DFT results

Formula & Space group & System & Theory & Remark & Result \\
\hline
Co3Zn2O8 & P63mc & - & DFT (PBEsol) & - & maximum local spin moment 0.632 μ_B \\
SnGeSb4Te8 & P2/m & - & SCAN & doubtful: it includes the strain energy of another functional's geometry & heat of formation -0.01 eV per atom \\
half-Heusler SnAuY & No. 216 & (110) surface, 9.4 Å slab & DFT (PBEsol) & - & surface energy σ 1.39 J/m² \\
GaB4P5 & No. 8 & neutral P on the B site (site 4 of 4), 30-atom supercell, referenced to the pure elements & PBE+D3(BJ) & doubtful: it includes the strain energy of another functional's geometry & ΔE_f 2.90 eV \\
zinc-blende boron monophosphide & No. 216 & (110) surface, 16.0 Å slab & DFT (PBEsol) & - & ionization potential (IP) 5.48 eV \\
SnTaS2Se2 & No. 6 & - & rev-vdW-DF2 & - & average volume per atom 23.9 Å³/atom \\
CuIr & No. 166 & (11-20) surface, 8.0 Å slab & r2SCAN+rVV10 & - & electronic density of states near the Fermi level (within about 0.2 eV) 1.146 states/eV per atom \\
CdGePAs & R3m & S substituting for As, 1 in 7 & DFT-LDA & - & electronic density of states near the Fermi level (within about 0.4 eV) 0.343 states/eV per atom \\
B2 ruthenium monoaluminide & - & neutral Al vacancy, in the aluminum-rich limit, using a cell of 32 atoms & r2SCAN meta-GGA & - & ΔE_f 4.68 eV \\
tungsten mononitride & No. 156 & neutral N vacancy, supercell size: 36 atoms & r2SCAN meta-GGA & - & average outward relaxation of the first-neighbor shell around the defect -0.099 Å; largest displacement of a host atom 0.154 Å \\
ordered Hf0.5Zr0.5O2 & No. 31 & - & r2SCANh & - & calculated widest DOS gap near the Fermi level E_F 5.163 eV; calculated energy separation between the highest filled and lowest empty states 5.163 eV \\
ordered Sn0.5Ge0.5 & No. 186 & (10-10) surface, 11.2 Å film with H-terminated surfaces & DFT-LDA & - & ionization potential (IP) 4.48 eV \\
cubic spinel zinc indate & - & - & DFT (PBEsol) & - & a-axis length 8.934 Å; D_calc 6.689 g/cm^3; average nearest-neighbor distance ⟨d_NN⟩ 2.068 Å; average bond length from Zn to its 4 closest atoms 2.022 Å \\
In2NAs & R3m & (11-20) surface, 5.8 Å film & r2SCAN meta-GGA & - & CBM depth below vacuum 4.57 eV \\
AlCuAg & No. 44 & neutral Ag vacancy, 27-atom supercell, referenced to the pure elements & DFT-LDA & doubtful: it includes the strain energy of another functional's geometry & ΔE_f 1.34 eV \\
zinc-blende cadmium monoxide & - & (110) surface, 9.0 Å slab & HSE06 hybrid DFT & - & ionization potential (IP) 6.55 eV \\
ZnMg2Si3N6 & No. 8 & (010) surface, 4.6 Å slab & DFT (PBE) & - & average nearest-neighbor distance ⟨d_NN⟩ 1.765 Å; distance between the top and bottom atomic planes of the slab 3.618 Å; shortest interatomic contact 1.639 Å \\
Al2CTe & No. 160 & (11-20) surface, 5.5 Å slab & DFT (PBEsol) & - & CBM depth below vacuum 4.24 eV \\
RbO3Cl & R3m & - & DFT-LDA & - & calculated widest DOS gap near the Fermi level E_F 5.137 eV; calculated energy separation between the highest filled and lowest empty states 5.137 eV \\
Al5GaSb3As3 & No. 6 & - & DFT (PBE) & doubtful: it includes the strain energy of another functional's geometry & mixing enthalpy with respect to Pm GaAl5Sb6 and Pm GaAl5As6 33.08 meV per atom \\
Mg2CdO3 & P-3m1 & (10-10) surface, 5.4 Å film & PBE+D3 & doubtful: it includes the strain energy of another functional's geometry & surface energy σ 2.37 J/m² \\
HfV2Si & No. 225 & neutral vanadium vacancy, supercell size: 32 atoms & DFT (PBEsol) & doubtful: the average over energy may be far from the value at the Fermi level itself, and can even change the other way & electronic density of states near the Fermi level (within about 0.4 eV) 1.187 states/eV per atom \\
ordered TiBr1.5Cl2.5 & No. 1 & - & vdW-DF-cx & - & average volume per atom 26.5 Å³/atom \\
AgCu3SO & No. 160 & - & DFT (PBE) & - & electron band mass 0.67 m0 \\